Relaxed structures from a DFT study of the reaction SiHMe3 → SiMe3* + H* (dissociative adsorption) on bare Cu(111)

They can include metastable forms and reference structures, such as a clean host or a free molecule. Learned potentials proposed many of the starting structures, and made any amorphous part.

A slab (C3Cu64H10Si), relaxed in r2SCAN+rVV10 with the first 32 atoms held:
78
Lattice="10.07 0 0 -5.035 8.7209 0 0 0 25" pbc="T T F"
Cu 0 1.454 6
Cu 2.518 1.454 6
Cu 5.035 1.454 6
Cu 7.553 1.454 6
Cu -1.259 3.634 6
Cu 1.259 3.634 6
Cu 3.776 3.634 6
Cu 6.294 3.634 6
Cu -2.517 5.814 6
Cu 0 5.814 6
Cu 2.517 5.814 6
Cu 5.035 5.814 6
Cu -3.776 7.994 6
Cu -1.259 7.994 6
Cu 1.259 7.994 6
Cu 3.776 7.994 6
Cu 1.259 0.727 8.056
Cu 3.776 0.727 8.056
Cu 6.294 0.727 8.056
Cu 8.811 0.727 8.056
Cu 0 2.907 8.056
Cu 2.517 2.907 8.056
Cu 5.035 2.907 8.056
Cu 7.552 2.907 8.056
Cu -1.259 5.087 8.056
Cu 1.259 5.087 8.056
Cu 3.776 5.087 8.056
Cu 6.294 5.087 8.056
Cu -2.518 7.267 8.056
Cu 0 7.267 8.056
Cu 2.518 7.267 8.056
Cu 5.035 7.267 8.056
Cu 2.509 0.005 10.1
Cu 5.028 0.003 10.095
Cu 7.543 0.003 10.095
Cu 10.062 0.006 10.101
Cu 1.25 2.186 10.1
Cu 3.768 2.185 10.098
Cu 6.285 2.191 10.113
Cu 8.803 2.186 10.099
Cu -0.006 4.369 10.093
Cu 2.507 4.369 10.094
Cu 5.035 4.36 10.119
Cu 7.536 4.36 10.119
Cu -1.264 6.547 10.095
Cu 1.25 6.547 10.096
Cu 3.765 6.548 10.095
Cu 6.286 6.548 10.096
Cu 5.01 1.445 12.123
Cu 7.558 1.444 12.124
Cu -0.006 1.459 12.141
Cu 2.502 1.459 12.14
Cu -1.247 3.64 12.121
Cu 1.248 3.643 12.14
Cu 3.744 3.64 12.121
Cu -2.523 5.838 12.123
Cu -0.007 5.824 12.133
Cu 2.504 5.824 12.133
Cu 5.02 5.839 12.122
Cu -3.787 8.005 12.141
Cu -1.269 8 12.14
Cu 1.248 8.001 12.137
Cu 3.766 8.001 12.14
Cu 6.284 3.641 12.202
H 6.284 3.224 13.86
H 4.721 5.688 14.935
H -2.305 5.709 14.974
H 3.811 4.196 15.183
Si 6.251 3.774 15.303
H -1.383 4.239 15.298
C 4.687 4.761 15.513
C -2.285 4.793 15.572
H 5.368 1.606 16.105
H 7.133 1.608 16.11
C 6.249 2.213 16.321
H 4.544 5.025 16.565
H -2.201 5.08 16.624
H 6.245 2.447 17.389

A slab (C3Cu64H10Si), relaxed in r2SCAN+rVV10 with the first 32 atoms held:
78
Lattice="10.07 0 0 -5.035 8.7209 0 0 0 25" pbc="T T F"
Cu 0 1.454 6
Cu 2.518 1.454 6
Cu 5.035 1.454 6
Cu 7.553 1.454 6
Cu -1.259 3.634 6
Cu 1.259 3.634 6
Cu 3.776 3.634 6
Cu 6.294 3.634 6
Cu -2.517 5.814 6
Cu 0 5.814 6
Cu 2.517 5.814 6
Cu 5.035 5.814 6
Cu -3.776 7.994 6
Cu -1.259 7.994 6
Cu 1.259 7.994 6
Cu 3.776 7.994 6
Cu 1.259 0.727 8.056
Cu 3.776 0.727 8.056
Cu 6.294 0.727 8.056
Cu 8.811 0.727 8.056
Cu 0 2.907 8.056
Cu 2.517 2.907 8.056
Cu 5.035 2.907 8.056
Cu 7.552 2.907 8.056
Cu -1.259 5.087 8.056
Cu 1.259 5.087 8.056
Cu 3.776 5.087 8.056
Cu 6.294 5.087 8.056
Cu -2.518 7.267 8.056
Cu 0 7.267 8.056
Cu 2.518 7.267 8.056
Cu 5.035 7.267 8.056
Cu 2.51 0.006 10.101
Cu 5.027 0.003 10.096
Cu 7.543 0.003 10.095
Cu 10.062 0.006 10.1
Cu 1.251 2.187 10.101
Cu 3.768 2.186 10.099
Cu 6.286 2.192 10.111
Cu 8.803 2.187 10.1
Cu -0.005 4.369 10.095
Cu 2.507 4.369 10.095
Cu 5.034 4.362 10.117
Cu 7.538 4.363 10.114
Cu -1.264 6.549 10.095
Cu 1.251 6.546 10.098
Cu 3.765 6.548 10.096
Cu 6.285 6.547 10.098
Cu 5.01 1.445 12.124
Cu 7.555 1.443 12.123
Cu -0.007 1.459 12.141
Cu 2.503 1.46 12.141
Cu -1.248 3.642 12.124
Cu 1.249 3.643 12.142
Cu 3.747 3.64 12.125
Cu -2.521 5.839 12.124
Cu -0.009 5.824 12.137
Cu 2.505 5.822 12.137
Cu 5.018 5.837 12.126
Cu -3.786 8.006 12.14
Cu -1.269 8.001 12.144
Cu 1.248 7.999 12.137
Cu 3.766 8 12.14
Cu 6.283 3.642 12.183
H 6.448 3.33 13.842
H 4.378 5.137 15.14
H 5.896 6.039 15.119
Si 6.316 3.61 15.348
H 4.407 2.058 15.536
H -1.475 4.547 15.453
C 5.375 5.198 15.584
H -1.447 2.8 15.704
H 5.934 1.201 15.75
C -1.993 3.717 15.94
C 5.398 2.122 15.99
H 5.259 5.418 16.649
H -1.946 3.874 17.02
H 5.272 2.171 17.075

A slab (C3Cu64H10Si), relaxed in r2SCAN+rVV10 with the first 32 atoms held:
78
Lattice="10.07 0 0 -5.035 8.7209 0 0 0 25" pbc="T T F"
Cu 0 1.454 6
Cu 2.518 1.454 6
Cu 5.035 1.454 6
Cu 7.552 1.454 6
Cu -1.259 3.634 6
Cu 1.259 3.634 6
Cu 3.776 3.634 6
Cu 6.294 3.634 6
Cu -2.518 5.814 6
Cu 0 5.814 6
Cu 2.518 5.814 6
Cu 5.035 5.814 6
Cu -3.776 7.994 6
Cu -1.259 7.994 6
Cu 1.259 7.994 6
Cu 3.776 7.994 6
Cu 1.259 0.727 8.056
Cu 3.776 0.727 8.056
Cu 6.294 0.727 8.056
Cu 8.811 0.727 8.056
Cu 0 2.907 8.056
Cu 2.518 2.907 8.056
Cu 5.035 2.907 8.056
Cu 7.552 2.907 8.056
Cu -1.259 5.087 8.056
Cu 1.259 5.087 8.056
Cu 3.776 5.087 8.056
Cu 6.294 5.087 8.056
Cu -2.518 7.267 8.056
Cu 0 7.267 8.056
Cu 2.518 7.267 8.056
Cu 5.035 7.267 8.056
Cu 2.509 0.005 10.1
Cu 5.027 0.002 10.096
Cu 7.543 0.002 10.094
Cu 10.061 0.005 10.101
Cu 1.25 2.186 10.1
Cu 3.767 2.185 10.097
Cu 6.286 2.193 10.116
Cu 8.802 2.186 10.101
Cu -0.007 4.368 10.096
Cu 2.507 4.367 10.095
Cu 5.036 4.36 10.119
Cu 7.539 4.362 10.113
Cu -1.264 6.547 10.095
Cu 1.251 6.545 10.098
Cu 3.765 6.546 10.095
Cu 6.284 6.545 10.099
Cu 5.012 1.445 12.124
Cu 7.553 1.44 12.123
Cu -0.008 1.457 12.142
Cu 2.502 1.458 12.138
Cu -1.247 3.638 12.125
Cu 1.25 3.641 12.142
Cu 3.749 3.638 12.125
Cu -2.521 5.841 12.121
Cu -0.009 5.822 12.137
Cu 2.504 5.82 12.136
Cu 5.015 5.836 12.126
Cu -3.788 8.005 12.139
Cu -1.27 8 12.142
Cu 1.248 7.998 12.136
Cu 3.764 7.999 12.141
Cu 6.283 3.64 12.195
H 6.679 3.614 13.85
H 4.186 2.263 15.039
H 4.424 5.329 15.021
H 5.607 1.251 15.303
Si 6.217 3.65 15.321
H 5.978 6.114 15.314
C 5.115 2.178 15.608
C 5.347 5.27 15.604
H 8.358 2.605 15.979
H -1.582 4.366 15.983
C 7.835 3.529 16.238
H 4.857 2.092 16.668
H 5.087 5.387 16.66
H 7.678 3.537 17.32

A slab (C3Cu64H10Si), relaxed in r2SCAN+rVV10 with the first 32 atoms held:
78
Lattice="10.07 0 0 -5.035 8.7209 0 0 0 25" pbc="T T F"
Cu 0 1.454 6
Cu 2.518 1.454 6
Cu 5.035 1.454 6
Cu 7.553 1.454 6
Cu -1.259 3.634 6
Cu 1.259 3.634 6
Cu 3.776 3.634 6
Cu 6.294 3.634 6
Cu -2.517 5.814 6
Cu 0 5.814 6
Cu 2.517 5.814 6
Cu 5.035 5.814 6
Cu -3.776 7.994 6
Cu -1.259 7.994 6
Cu 1.259 7.994 6
Cu 3.776 7.994 6
Cu 1.259 0.727 8.056
Cu 3.776 0.727 8.056
Cu 6.294 0.727 8.056
Cu 8.811 0.727 8.056
Cu 0 2.907 8.056
Cu 2.517 2.907 8.056
Cu 5.035 2.907 8.056
Cu 7.552 2.907 8.056
Cu -1.259 5.087 8.056
Cu 1.259 5.087 8.056
Cu 3.776 5.087 8.056
Cu 6.294 5.087 8.056
Cu -2.518 7.267 8.056
Cu 0 7.267 8.056
Cu 2.518 7.267 8.056
Cu 5.035 7.267 8.056
Cu 2.509 0.002 10.094
Cu 5.028 0.024 10.116
Cu 7.545 0.001 10.09
Cu 10.059 0.002 10.093
Cu -1.266 2.208 10.118
Cu 1.249 2.184 10.094
Cu 3.768 2.184 10.095
Cu 6.288 2.183 10.09
Cu -0.008 4.368 10.092
Cu 2.528 4.355 10.116
Cu 5.027 4.366 10.091
Cu 7.528 4.356 10.118
Cu -3.762 6.533 10.119
Cu -1.265 6.543 10.094
Cu 1.23 6.533 10.113
Cu 3.766 6.547 10.09
Cu 2.491 1.449 12.126
Cu 7.556 1.444 12.112
Cu -0.008 1.456 12.123
Cu 1.259 3.632 12.112
Cu 2.508 5.818 12.118
Cu 5.019 5.838 12.112
Cu -3.787 8.002 12.125
Cu -1.27 8.012 12.116
Cu 1.248 8 12.12
Cu 3.765 7.998 12.133
Cu 5.026 1.459 12.191
Cu 3.767 3.638 12.19
Cu 6.271 3.631 12.17
Cu -1.268 3.664 12.192
Cu -2.506 5.806 12.197
Cu -0.033 5.806 12.194
H 5.026 2.914 13.129
Si -1.299 5.083 14.353
H -0.416 2.764 14.858
H 7.885 2.769 14.869
H 1.15 5.476 14.863
H 6.325 5.47 14.873
H -2.865 7.004 14.869
H 0.263 7.006 14.871
C -1.297 3.352 15.124
C -2.796 5.946 15.13
C 0.2 5.946 15.127
H -1.29 3.499 16.212
H -2.664 5.873 16.218
H 0.074 5.867 16.214

A slab (C3Cu64H10Si), relaxed in r2SCAN+rVV10 with the first 32 atoms held:
78
Lattice="10.07 0 0 -5.035 8.7209 0 0 0 25" pbc="T T F"
Cu 0 1.454 6
Cu 2.518 1.454 6
Cu 5.035 1.454 6
Cu 7.553 1.454 6
Cu -1.259 3.634 6
Cu 1.259 3.634 6
Cu 3.776 3.634 6
Cu 6.294 3.634 6
Cu -2.517 5.814 6
Cu 0 5.814 6
Cu 2.517 5.814 6
Cu 5.035 5.814 6
Cu -3.776 7.994 6
Cu -1.259 7.994 6
Cu 1.259 7.994 6
Cu 3.776 7.994 6
Cu 1.259 0.727 8.056
Cu 3.776 0.727 8.056
Cu 6.294 0.727 8.056
Cu 8.811 0.727 8.056
Cu 0 2.907 8.056
Cu 2.517 2.907 8.056
Cu 5.035 2.907 8.056
Cu 7.552 2.907 8.056
Cu -1.259 5.087 8.056
Cu 1.259 5.087 8.056
Cu 3.776 5.087 8.056
Cu 6.294 5.087 8.056
Cu -2.518 7.267 8.056
Cu 0 7.267 8.056
Cu 2.518 7.267 8.056
Cu 5.035 7.267 8.056
Cu 2.509 0.002 10.094
Cu 5.028 0.024 10.116
Cu 7.545 0.001 10.09
Cu 10.06 0.001 10.093
Cu -1.266 2.207 10.117
Cu 1.249 2.184 10.094
Cu 3.768 2.184 10.095
Cu 6.288 2.183 10.091
Cu -0.008 4.367 10.091
Cu 2.528 4.356 10.116
Cu 5.026 4.366 10.09
Cu 7.528 4.355 10.119
Cu -3.762 6.533 10.12
Cu -1.265 6.543 10.094
Cu 1.23 6.533 10.113
Cu 3.766 6.547 10.09
Cu 2.491 1.448 12.127
Cu 7.556 1.445 12.112
Cu -0.008 1.455 12.124
Cu 1.258 3.63 12.112
Cu 2.507 5.818 12.118
Cu 5.019 5.837 12.113
Cu -3.787 8.001 12.125
Cu -1.269 8.014 12.116
Cu 1.248 8.001 12.12
Cu 3.765 7.998 12.132
Cu 5.025 1.461 12.192
Cu 3.765 3.639 12.19
Cu 6.27 3.632 12.169
Cu -1.269 3.664 12.192
Cu -2.505 5.806 12.198
Cu -0.033 5.805 12.194
H 5.025 2.916 13.13
Si -1.28 5.079 14.353
H 7.892 2.758 14.843
H -0.409 2.761 14.867
H 1.172 5.428 14.873
H 6.35 5.489 14.886
H -2.828 7.016 14.869
H 0.316 6.975 14.884
C -1.298 3.344 15.117
C 0.231 5.915 15.135
C -2.766 5.958 15.135
H -1.314 3.487 16.206
H 0.099 5.834 16.222
H -2.627 5.89 16.222

A slab (C3Cu64H10Si), relaxed in r2SCAN+rVV10 with the first 32 atoms held:
78
Lattice="10.07 0 0 -5.035 8.7209 0 0 0 25" pbc="T T F"
Cu 0 1.454 6
Cu 2.518 1.454 6
Cu 5.035 1.454 6
Cu 7.553 1.454 6
Cu -1.259 3.634 6
Cu 1.259 3.634 6
Cu 3.776 3.634 6
Cu 6.294 3.634 6
Cu -2.517 5.814 6
Cu 0 5.814 6
Cu 2.517 5.814 6
Cu 5.035 5.814 6
Cu -3.776 7.994 6
Cu -1.259 7.994 6
Cu 1.259 7.994 6
Cu 3.776 7.994 6
Cu 1.259 0.727 8.056
Cu 3.776 0.727 8.056
Cu 6.294 0.727 8.056
Cu 8.811 0.727 8.056
Cu 0 2.907 8.056
Cu 2.517 2.907 8.056
Cu 5.035 2.907 8.056
Cu 7.552 2.907 8.056
Cu -1.259 5.087 8.056
Cu 1.259 5.087 8.056
Cu 3.776 5.087 8.056
Cu 6.294 5.087 8.056
Cu -2.518 7.267 8.056
Cu 0 7.267 8.056
Cu 2.518 7.267 8.056
Cu 5.035 7.267 8.056
Cu 2.512 0.003 10.096
Cu 5.028 0.004 10.093
Cu 7.543 0.028 10.115
Cu 10.062 0.003 10.093
Cu 1.252 2.185 10.093
Cu 3.771 2.194 10.107
Cu 6.284 2.196 10.117
Cu 8.805 2.184 10.094
Cu -0.028 4.354 10.115
Cu 2.521 4.365 10.099
Cu 5.046 4.354 10.091
Cu 7.534 4.361 10.117
Cu -1.266 6.544 10.093
Cu 1.253 6.544 10.09
Cu 3.774 6.535 10.099
Cu 6.279 6.538 10.107
Cu 5.018 1.432 12.124
Cu 0.005 1.45 12.112
Cu 2.509 1.459 12.132
Cu 1.257 3.637 12.111
Cu -2.508 5.839 12.124
Cu -0.01 5.82 12.123
Cu 2.488 5.831 12.126
Cu -3.785 7.998 12.132
Cu -1.269 8 12.138
Cu 1.248 8 12.123
Cu 3.773 7.994 12.111
Cu 7.548 1.49 12.198
Cu -1.293 3.619 12.198
Cu 3.769 3.639 12.166
Cu 5.027 5.817 12.166
Cu 6.302 3.629 12.275
H 4.967 4.399 13.096
Si 7.827 2.746 14.411
H 8.777 0.427 14.773
H 0.238 3.094 14.774
H 7.011 0.388 14.861
H -0.618 4.639 14.86
C 7.895 0.981 15.103
C -0.685 3.577 15.102
H 5.445 3.094 15.167
H 6.324 4.626 15.167
C 6.413 3.557 15.363
H 7.945 1.084 16.195
H -0.749 3.482 16.194
H 6.649 3.422 16.425

A slab (C3Cu64H10Si), relaxed in r2SCAN+rVV10 with the first 32 atoms held:
78
Lattice="10.07 0 0 -5.035 8.7209 0 0 0 25" pbc="T T F"
Cu 0 1.454 6
Cu 2.518 1.454 6
Cu 5.035 1.454 6
Cu 7.552 1.454 6
Cu -1.259 3.634 6
Cu 1.259 3.634 6
Cu 3.776 3.634 6
Cu 6.294 3.634 6
Cu -2.518 5.814 6
Cu 0 5.814 6
Cu 2.518 5.814 6
Cu 5.035 5.814 6
Cu -3.776 7.994 6
Cu -1.259 7.994 6
Cu 1.259 7.994 6
Cu 3.776 7.994 6
Cu 1.259 0.727 8.056
Cu 3.776 0.727 8.056
Cu 6.294 0.727 8.056
Cu 8.811 0.727 8.056
Cu 0 2.907 8.056
Cu 2.518 2.907 8.056
Cu 5.035 2.907 8.056
Cu 7.552 2.907 8.056
Cu -1.259 5.087 8.056
Cu 1.259 5.087 8.056
Cu 3.776 5.087 8.056
Cu 6.294 5.087 8.056
Cu -2.518 7.267 8.056
Cu 0 7.267 8.056
Cu 2.518 7.267 8.056
Cu 5.035 7.267 8.056
Cu 2.509 0.001 10.095
Cu 5.028 0.024 10.116
Cu 7.545 0 10.091
Cu 10.059 0.002 10.094
Cu -1.266 2.208 10.119
Cu 1.249 2.184 10.095
Cu 3.768 2.183 10.096
Cu 6.288 2.183 10.091
Cu -0.008 4.367 10.093
Cu 2.528 4.355 10.117
Cu 5.027 4.366 10.091
Cu 7.528 4.355 10.119
Cu -3.762 6.533 10.12
Cu -1.265 6.543 10.095
Cu 1.23 6.532 10.114
Cu 3.766 6.547 10.091
Cu 2.491 1.449 12.127
Cu 7.556 1.443 12.113
Cu -0.008 1.456 12.124
Cu 1.259 3.631 12.114
Cu 2.508 5.818 12.119
Cu 5.019 5.837 12.113
Cu -3.788 8.002 12.126
Cu -1.27 8.012 12.117
Cu 1.248 7.999 12.121
Cu 3.765 7.998 12.134
Cu 5.025 1.459 12.192
Cu 3.766 3.638 12.191
Cu 6.271 3.631 12.171
Cu -1.269 3.664 12.193
Cu -2.506 5.806 12.198
Cu -0.033 5.806 12.195
H 5.026 2.913 13.131
Si -1.301 5.074 14.357
H -0.542 2.707 14.853
H 7.763 2.814 14.879
H 1.159 5.331 14.881
H 6.34 5.606 14.856
H 0.369 6.913 14.863
H -2.748 7.077 14.893
C -1.385 3.345 15.127
C 0.238 5.862 15.131
C -2.754 6.011 15.134
H -1.359 3.491 16.215
H 0.098 5.806 16.219
H -2.642 5.908 16.221
